{"compound": "reactant complex of the gas-phase silylation MoO2(acac)2 + SiH2Cl2 → MoO2(SiHCl2)(acac) + Hacac", "system": "singlet; Hacac: acetylacetone (enol), acac: acetylacetonate", "method": "ωB97X-D3(BJ)", "H-O bond distance (bond that forms during the reaction) [Å]": 2.74, "Mayer bond order of the H–O bond formed in the reaction": 0.00}
{"compound": "gas-phase adduct of SiF(OCH3)3 with HF preceding protonolysis to SiF2(OCH3)2 and CH3OH", "system": "calculated as a singlet", "method": "ωB97X-D3(BJ)", "H-O bond distance (bond that forms during the reaction) [Å]": 1.64, "Mayer bond order of the H–O bond formed in the reaction": 0.09}
{"compound": "transition state of the gas-phase protolysis Rh(hfac)(CO)2 + N2H4 → Rh(NH2NH)(CO)2 + Hhfac", "system": "singlet path, step 1 of 2; Hhfac: hexafluoroacetylacetone (enol), hfac: hexafluoroacetylacetonate", "method": "ωB97X-D3(BJ)", "H-O bond distance (bond that forms during the reaction) [Å]": 1.64, "Mayer bond order of the H–O bond formed in the reaction": 0.16}